Computed values

- LiTaO2 (P63/mmc), (0001) surface: DFT (r2SCAN) depth of the conduction band minimum below the vacuum level in semilocal DFT -1.00 eV, semi-local DFT ionization potential (IP) 1.15 eV
- (010)-oriented BaBe(PO4)F surface (Cc): r²SCAN+rVV10 depth of the conduction band minimum below the vacuum level in semilocal DFT 0.56 eV, semi-local DFT ionization potential (IP) 7.67 eV
- (11-2)-oriented MnGaF5 surface (C2/c): r²SCAN+rVV10 depth of the conduction band minimum below the vacuum level in semilocal DFT 3.58 eV, semi-local DFT ionization potential (IP) 6.49 eV
- (011)-oriented C6Te2F12 surface (P21/c): r²SCAN+rVV10 (remark: about 0.4 eV less on a face of like energy) depth of the conduction band minimum below the vacuum level in semilocal DFT 4.22 eV, semi-local DFT ionization potential (IP) 6.34 eV
- (100)-oriented Li2MgCdP2 surface (P-4m2): r²SCAN+rVV10 (remark: about 0.5 eV more on a face of like energy) depth of the conduction band minimum below the vacuum level in semilocal DFT 2.69 eV, semi-local DFT ionization potential (IP) 4.37 eV
- (111)-oriented Ca2HfO4 surface (Pbam): r²SCAN+rVV10 depth of the conduction band minimum below the vacuum level in semilocal DFT 0.97 eV, semi-local DFT ionization potential (IP) 5.30 eV
- (011)-oriented β-aluminum titanate surface: r²SCAN+rVV10 depth of the conduction band minimum below the vacuum level in semilocal DFT 3.64 eV, semi-local DFT ionization potential (IP) 7.10 eV
- PbUO4 (lead uranate) (Pbcm), (100) surface plane: r²SCAN+rVV10 depth of the conduction band minimum below the vacuum level in semilocal DFT 3.28 eV, semi-local DFT ionization potential (IP) 4.90 eV
- BaZn(BO3)F (P-6), (11-22) surface: r²SCAN+rVV10 (remark: a learned potential puts a cut that couldn't be used 0.19 J/m² lower) depth of the conduction band minimum below the vacuum level in semilocal DFT 1.90 eV, semi-local DFT ionization potential (IP) 6.08 eV
- (010)-oriented Ca4BiO(BO3)3 surface (Cm): r²SCAN+rVV10 (remark: from the mean of two faces 0.4 eV apart; a learned potential puts a cut that couldn't be used 0.28 J/m² lower) depth of the conduction band minimum below the vacuum level in semilocal DFT 1.89 eV, semi-local DFT ionization potential (IP) 5.38 eV
- (100)-oriented MgHgSn2P4 surface (I-4): r²SCAN+rVV10 depth of the conduction band minimum below the vacuum level in semilocal DFT 4.65 eV, semi-local DFT ionization potential (IP) 5.64 eV
- MgPo (F-43m), (110) surface: r²SCAN+rVV10 depth of the conduction band minimum below the vacuum level in semilocal DFT 3.91 eV, semi-local DFT ionization potential (IP) 5.66 eV
- (001)-oriented Ag2TeF6 surface (P42/mnm): r²SCAN+rVV10 (remark: the crystal distorts in a learned potential) depth of the conduction band minimum below the vacuum level in semilocal DFT 3.32 eV, semi-local DFT ionization potential (IP) 6.15 eV
- (0001)-oriented AlGePo surface (R-3m): r²SCAN+rVV10 depth of the conduction band minimum below the vacuum level in semilocal DFT 3.85 eV, semi-local DFT ionization potential (IP) 4.13 eV
- (110)-oriented LiGaSi2O6 surface (C2/c): DFT (r2SCAN) depth of the conduction band minimum below the vacuum level in semilocal DFT 3.12 eV, semi-local DFT ionization potential (IP) 8.46 eV
- (010)-oriented CdSnSbAs surface (Cc): r²SCAN+rVV10 depth of the conduction band minimum below the vacuum level in semilocal DFT 4.72 eV, semi-local DFT ionization potential (IP) 4.79 eV
- (010)-oriented BaPr2NiO5 surface (Immm): r²SCAN+U+rVV10 (remark: about 0.8 eV less on a face of like energy; 4f levels left out) depth of the conduction band minimum below the vacuum level in semilocal DFT 2.93 eV, semi-local DFT ionization potential (IP) 5.39 eV
- (110)-oriented chalcopyrite magnesium silicon arsenide surface: r²SCAN+rVV10 depth of the conduction band minimum below the vacuum level in semilocal DFT 3.88 eV, semi-local DFT ionization potential (IP) 5.33 eV
- (11-20)-oriented HgGaSbTe surface (R3m): r²SCAN+rVV10 depth of the conduction band minimum below the vacuum level in semilocal DFT 4.57 eV, semi-local DFT ionization potential (IP) 4.64 eV
- (0001)-oriented AlGeO3 surface (P-31m): DFT (r2SCAN) depth of the conduction band minimum below the vacuum level in semilocal DFT 2.39 eV, semi-local DFT ionization potential (IP) 6.50 eV
- Bi2(SeO3)2(SeO4) (C2/c), (310) surface: r²SCAN+rVV10 (remark: about 0.6 eV more on a face of like energy) depth of the conduction band minimum below the vacuum level in semilocal DFT 2.69 eV, semi-local DFT ionization potential (IP) 6.71 eV
- (01-12)-oriented delafossite copper aluminum oxide surface (R-3m): r²SCAN+rVV10 depth of the conduction band minimum below the vacuum level in semilocal DFT 2.80 eV, semi-local DFT ionization potential (IP) 5.05 eV
- (201)-oriented SnV2O7 surface (Pa-3): r²SCAN+rVV10 (remark: a learned potential puts a cut that couldn't be used 0.80 J/m² lower) depth of the conduction band minimum below the vacuum level in semilocal DFT 5.40 eV, semi-local DFT ionization potential (IP) 8.57 eV
- TaVO4 (I41md), (100) surface: r²SCAN+rVV10 depth of the conduction band minimum below the vacuum level in semilocal DFT 4.96 eV, semi-local DFT ionization potential (IP) 5.41 eV
- (111)-oriented LaGaOS2 surface (Pbcm): r²SCAN+rVV10 (remark: about 0.5 eV less on a face of like energy) depth of the conduction band minimum below the vacuum level in semilocal DFT 3.57 eV, semi-local DFT ionization potential (IP) 5.87 eV
- Ni5ZrO4(BO3)2 (Pmc21), (120) surface: r²SCAN+U+rVV10 depth of the conduction band minimum below the vacuum level in semilocal DFT 2.95 eV, semi-local DFT ionization potential (IP) 4.83 eV
- (100)-oriented magnesium aluminate spinel surface: r²SCAN+rVV10 (remark: a learned potential puts a cut that couldn't be used 0.15 J/m² lower) depth of the conduction band minimum below the vacuum level in semilocal DFT 0.64 eV, semi-local DFT ionization potential (IP) 6.85 eV
- (011)-oriented MgH2Se2O8 surface (P21/c): r²SCAN+rVV10 (remark: about 0.6 eV more on a face of like energy) depth of the conduction band minimum below the vacuum level in semilocal DFT 4.62 eV, semi-local DFT ionization potential (IP) 9.01 eV
- (130)-oriented BaDyCuTe3 surface (Cmcm): DFT (r2SCAN) (remark: about 1.0 eV more on a face of like energy; 4f levels left out) depth of the conduction band minimum below the vacuum level in semilocal DFT 3.23 eV, semi-local DFT ionization potential (IP) 4.01 eV
- NaBC (P63/mmc), (0001) surface: r²SCAN+rVV10 depth of the conduction band minimum below the vacuum level in semilocal DFT 1.74 eV, semi-local DFT ionization potential (IP) 3.10 eV
- (110)-oriented Ga7AlP8 surface (F-43m): r²SCAN+rVV10 depth of the conduction band minimum below the vacuum level in semilocal DFT 3.79 eV, semi-local DFT ionization potential (IP) 5.59 eV
- (010)-oriented NaBi5Ta4O18 surface (Cm): r²SCAN+rVV10 (remark: from the mean of two faces 2.2 eV apart) depth of the conduction band minimum below the vacuum level in semilocal DFT 2.73 eV, semi-local DFT ionization potential (IP) 6.09 eV